DFT results

crystal, symmetry, case, method, remark, result
clean monoclinic HfO₂(1̄11) slab, -, "surface Hf atom (bonded to 6 O and H, and to Si of the adsorbate; 0.8 Å below the adsorbate-free surface's top heavy atom) beside reacted Si2H6 (split into SiH3 (on O) and SiH3 (on Hf)), adsorption density 0.76 nm⁻²", r²SCAN+rVV10, other products may be lower, length of the shortest hafnium–oxygen bond 1.97 Å; distance from Hf to its farthest bonded O neighbor 2.29 Å; d(Hf–H) 2.21 Å; Hf–Si bond length to the adsorbate 3.14 Å
InGaZnO₄ (amorphous), -, "O atom (bonded to 4 In at 2.14 to 2.40 Å), defect-free quenched configuration #8", LAK on r²SCAN geometries, such values missed their lab check; a learned potential made the glass, ¹⁷O quadrupolar coupling constant C_Q -1.66 MHz
α-quartz SiO2, P3221, "P on Si's site, charge 0, spin 1/2, about C2 symmetry, nucleus: P with 4 O at 1.59 to 1.67 Å, part of the defect and with the most spin", DD-PBE0 on HSE06 geometries, this charge is never the stable one, spin density integrated over the atom's Voronoi cell 0.543 electrons
a-GaZnO (Ga:Zn = 1:1), -, "H atom (neighbours Ga at 1.60 Å (which has 3 O), Zn at 2.03 Å (4 O); nearest O at 2.52 and 2.71 Å) at an O vacancy holding one H (charge 0; as H on metal; the missing O was bonded to 2 Ga and 1 Zn; nearest metals Zn at 1.9 Å, Ga at 1.9 Å, Ga at 2.3 Å, Zn at 3.3 Å and Ga at 3.3 Å)", LAK on r²SCAN geometries, a learned potential made the glass; this form is never the stable one in HSE06, N_s↑ − N_s↓ in the atom's PAW sphere 0.003 electrons
the reaction cyclo[C(CH(CH2)(CH3))CHCC(CH3)(O)CHCH]* → cyclo[C(CH(CH2)2)CHCC(CH3)(O)CHCH]* + H* on Ru(10-15), -, -, RPBE//rev-vdW-DF2, not checked against measurements, ΔE of reaction with adsorbates at infinite separation 0.38 eV